Relaxed structures from a DFT study of the reaction OH* + NH3 → NH2* + H2O (surface group's replacement) on hydroxylated wurtzite ZnO(0001), with 5.6 bridging OH per nm²

They can include metastable forms and reference structures, such as a clean host or a free molecule. Learned potentials proposed many of the starting structures, and made any amorphous part.

A slab (H13NO53Zn48), relaxed in r2SCAN+rVV10 with the first 54 atoms held:
115
Lattice="11.174 0 0 -5.587 9.677 0 0 0 25" pbc="T T F"
H 0.863 1.576 6
H 6.45 1.576 6
H 0.863 4.802 6
H 6.45 4.802 6
H 0.863 8.027 6
H 6.45 8.027 6
O 0.86 1.577 6.964
O 6.447 1.577 6.964
O 3.672 3.197 6.997
O 9.259 3.197 6.997
O 0.86 4.803 6.964
O 6.447 4.803 6.964
O -1.915 6.423 6.997
O 3.672 6.423 6.997
O 0.86 8.028 6.964
O 6.447 8.029 6.964
O -1.915 9.648 6.997
O 3.672 9.648 6.997
Zn 4.475 1.585 7.592
Zn 10.062 1.585 7.592
Zn 1.898 3.19 7.626
Zn 7.486 3.19 7.626
Zn -1.112 4.81 7.592
Zn 4.475 4.81 7.592
Zn -3.688 6.416 7.626
Zn 1.898 6.416 7.626
Zn -1.112 8.036 7.592
Zn 4.475 8.036 7.592
Zn -3.688 9.642 7.626
Zn 1.898 9.642 7.626
O 4.606 1.587 9.586
O 10.193 1.587 9.586
O 1.752 3.179 9.559
O 7.339 3.179 9.559
O -0.981 4.812 9.586
O 4.606 4.812 9.586
O 1.752 6.405 9.559
O 7.339 6.405 9.559
O -0.981 8.038 9.586
O 4.606 8.038 9.586
O -3.836 9.63 9.559
O 1.752 9.63 9.559
Zn 3.638 3.2 10.166
Zn 9.225 3.2 10.166
Zn -1.949 6.425 10.166
Zn 3.638 6.425 10.166
Zn -1.949 9.651 10.166
Zn 3.638 9.651 10.166
Zn 0.864 1.565 10.272
Zn 6.451 1.565 10.272
Zn 0.864 4.791 10.272
Zn 6.451 4.79 10.272
Zn 0.864 8.016 10.272
Zn 6.451 8.016 10.272
O 3.566 3.186 12.135
O 9.161 3.179 12.117
O -2.003 6.401 12.123
O 3.575 6.408 12.127
O -1.998 9.62 12.139
O 3.606 9.631 12.111
O 0.909 1.587 12.23
O 6.453 1.603 12.223
O 0.885 4.81 12.232
O 6.468 4.813 12.232
O 0.878 8.04 12.244
O 6.486 8.027 12.231
Zn 10.161 1.58 12.65
Zn 4.538 1.574 12.686
Zn -1.036 4.79 12.692
Zn 4.553 4.794 12.679
Zn -1.046 8 12.708
Zn 4.57 8.012 12.668
Zn 7.388 0.004 12.881
Zn 1.767 3.207 12.992
Zn 7.369 3.206 12.956
Zn 1.778 6.415 12.95
Zn 7.383 6.415 12.975
Zn -3.808 9.645 12.965
O 4.501 1.539 14.618
O 10.146 1.524 14.56
O -1.062 4.716 14.597
O 4.51 4.77 14.606
O 4.539 7.978 14.589
O -1.045 7.932 14.653
O 7.431 0.063 14.882
O 1.758 3.248 15.015
O 7.372 3.201 14.96
O 7.4 6.414 14.972
O 1.775 6.484 14.987
O -3.786 9.649 14.978
Zn 9.295 3.11 15.311
Zn 3.683 3.164 15.328
Zn 3.705 6.386 15.316
Zn 0.769 8.163 15.331
Zn -1.868 9.575 15.306
Zn 3.75 9.607 15.28
Zn 6.25 1.609 15.549
Zn -1.869 6.312 15.459
Zn 0.665 1.577 15.584
Zn 6.254 4.806 15.558
Zn 0.639 4.853 15.628
Zn 6.271 8.007 15.567
O 5.253 3.141 16.701
O 5.265 6.354 16.698
O -0.225 9.549 16.658
O 5.265 9.535 16.699
O -0.436 2.94 16.767
N -0.546 5.946 16.956
H -0.217 6.752 17.48
H -0.86 5.274 17.649
H 5.112 9.447 17.643
H -0.304 9.527 17.615
H -0.643 2.639 17.656
H 5.132 3.11 17.653
H 5.148 6.304 17.65

A slab (H13NO53Zn48), relaxed in r2SCAN+rVV10 with the first 54 atoms held:
115
Lattice="11.174 0 0 -5.587 9.677 0 0 0 25" pbc="T T F"
H 0.863 1.576 6
H 6.45 1.576 6
H 0.863 4.802 6
H 6.45 4.802 6
H 0.863 8.027 6
H 6.45 8.027 6
O 0.86 1.577 6.964
O 6.447 1.577 6.964
O 3.672 3.197 6.997
O 9.259 3.197 6.997
O 0.86 4.803 6.964
O 6.447 4.803 6.964
O -1.915 6.423 6.997
O 3.672 6.423 6.997
O 0.86 8.028 6.964
O 6.447 8.029 6.964
O -1.915 9.648 6.997
O 3.672 9.648 6.997
Zn 4.475 1.585 7.592
Zn 10.062 1.585 7.592
Zn 1.898 3.19 7.626
Zn 7.486 3.19 7.626
Zn -1.112 4.81 7.592
Zn 4.475 4.81 7.592
Zn -3.688 6.416 7.626
Zn 1.898 6.416 7.626
Zn -1.112 8.036 7.592
Zn 4.475 8.036 7.592
Zn -3.688 9.642 7.626
Zn 1.898 9.642 7.626
O 4.606 1.587 9.586
O 10.193 1.587 9.586
O 1.752 3.179 9.559
O 7.339 3.179 9.559
O -0.981 4.812 9.586
O 4.606 4.812 9.586
O 1.752 6.405 9.559
O 7.339 6.405 9.559
O -0.981 8.038 9.586
O 4.606 8.038 9.586
O -3.836 9.63 9.559
O 1.752 9.63 9.559
Zn 3.638 3.2 10.166
Zn 9.225 3.2 10.166
Zn -1.949 6.425 10.166
Zn 3.638 6.425 10.166
Zn -1.949 9.651 10.166
Zn 3.638 9.651 10.166
Zn 0.864 1.565 10.272
Zn 6.451 1.565 10.272
Zn 0.864 4.791 10.272
Zn 6.451 4.79 10.272
Zn 0.864 8.016 10.272
Zn 6.451 8.016 10.272
O 3.605 3.208 12.111
O 9.175 3.217 12.139
O -2.003 6.437 12.124
O 3.576 6.43 12.126
O -2.012 9.66 12.117
O 3.566 9.652 12.135
O 0.866 1.546 12.224
O 6.495 1.562 12.23
O 0.878 4.784 12.243
O 6.487 4.798 12.231
O 0.886 8.015 12.232
O 6.469 8.012 12.232
Zn 4.573 1.582 12.65
Zn 10.125 1.587 12.686
Zn -1.047 4.838 12.707
Zn 4.571 4.826 12.667
Zn -1.036 8.048 12.692
Zn 4.554 8.044 12.678
Zn 1.801 3.145 12.883
Zn 1.778 6.408 12.948
Zn 7.366 3.181 12.966
Zn 7.383 6.411 12.977
Zn -3.804 9.62 12.956
Zn 1.767 9.619 12.989
O 4.559 1.642 14.56
O 10.088 1.622 14.619
O 4.54 4.861 14.587
O -1.059 8.125 14.598
O 4.511 8.069 14.605
O -1.047 4.905 14.652
O 1.843 3.089 14.884
O 7.386 3.178 14.981
O 1.776 6.341 14.984
O 7.401 6.415 14.974
O -3.8 9.627 14.959
O 1.758 9.58 15.016
Zn 3.71 0.053 15.314
Zn 3.749 3.234 15.283
Zn -1.87 3.263 15.308
Zn 0.765 4.668 15.334
Zn 3.706 6.452 15.315
Zn 3.684 9.674 15.328
Zn 0.664 1.544 15.545
Zn -1.867 6.527 15.46
Zn 6.252 1.575 15.58
Zn 6.269 4.824 15.568
Zn 0.647 7.975 15.619
Zn 6.256 8.026 15.559
O 10.843 0.024 16.701
O -0.23 3.296 16.66
O 5.257 3.316 16.704
O 5.262 6.489 16.699
O 5.143 0.237 16.776
N -0.539 6.901 16.953
H -0.208 6.099 17.483
H 4.922 0.589 17.642
H -0.31 3.33 17.617
H 5.099 3.435 17.644
H 5.138 6.554 17.649
H -0.847 7.583 17.639
H 10.722 0.067 17.653
